BH$_2$OC(CH$_3$)(CHC(CH$_3$)(O))* → acac* + BH$_2$* on Cu(111), acac: acetylacetonate | rev-vdW-DF2 | B-O bond length in the transition state (breaking bond) 2.40 Å | imaginary frequency of the transition state (magnitude, rigid slab) 113 cm⁻¹ | transition-state net Bader charge of the adsorbate -0.79 e | zero-point energy correction to the forward activation energy -0.06 eV
BH$_2$OC(CH$_3$)(CHC(CH$_3$)(O))* → acac* + BH$_2$* on Rh(111), acac: acetylacetonate | rev-vdW-DF2 | B-O bond length in the transition state (breaking bond) 1.95 Å | imaginary frequency of the transition state (magnitude, rigid slab) 267 cm⁻¹ | transition-state net Bader charge of the adsorbate -0.60 e | zero-point energy correction to the forward activation energy -0.01 eV
BHOC(CH$_3$)(CHC(CH$_3$)(O))* → acac* + BH* on Co(0001), acac: acetylacetonate | rev-vdW-DF2 | B-O bond length in the transition state (breaking bond) 1.85 Å | imaginary frequency of the transition state (magnitude, rigid slab) 321 cm⁻¹ | transition-state net Bader charge of the adsorbate -1.07 e | zero-point energy correction to the forward activation energy -0.04 eV
BO(a) → B(a) + O(a) on the Si-terminated (111) face of the C54 polymorph of TiSi$_2$ | rev-vdW-DF2 (remark: the surface itself rearranges) | B-O bond length in the transition state (breaking bond) 2.06 Å | imaginary frequency of the transition state (magnitude, rigid slab) 352 cm⁻¹ | transition-state net Bader charge of the adsorbate -2.62 e | zero-point energy correction to the forward activation energy -0.03 eV
the reaction BH2OH* → BH2* + OH* on W(110) | rev-vdW-DF2 | B-O bond length in the transition state (breaking bond) 2.06 Å | imaginary frequency of the transition state (magnitude, rigid slab) 315 cm⁻¹ | transition-state net Bader charge of the adsorbate -0.96 e | zero-point energy correction to the forward activation energy -0.06 eV
BOC(CH$_3$)(CHC(CH$_3$)(O))(a) fragmentation to acac(a) + B(a) on (111)-oriented iridium, acac: acetylacetonate | rev-vdW-DF2 | B-O bond length in the transition state (breaking bond) 2.11 Å | imaginary frequency of the transition state (magnitude, rigid slab) 95 cm⁻¹ | transition-state net Bader charge of the adsorbate 0.18 e | zero-point energy correction to the forward activation energy -0.04 eV
B–O bond scission of BO* to B* + O* over Mo(111) | rev-vdW-DF2 | B-O bond length in the transition state (breaking bond) 2.21 Å | imaginary frequency of the transition state (magnitude, rigid slab) 31 cm⁻¹ | transition-state net Bader charge of the adsorbate -1.61 e | zero-point energy correction to the forward activation energy -0.03 eV
the reaction BO* → B* + O* on Ni/Si-terminated NiSi(111) | rev-vdW-DF2 (remark: the barrier may be too low, as DFT didn't follow the whole path) | B-O bond length in the transition state (breaking bond) 2.79 Å | imaginary frequency of the transition state (magnitude, rigid slab) 36 cm⁻¹ | transition-state net Bader charge of the adsorbate -2.16 e | zero-point energy correction to the forward activation energy -0.03 eV